Computed values

hexagonal YGaO3 (P63cm), Al substituting for Ga, 1 in 6 by r²SCAN => lattice constant a 6.035 Å, lattice constant c 11.59 Å, mean distance from the doped site to its 5 nearest neighbours 1.902 Å, change in volume per atom -0.840 %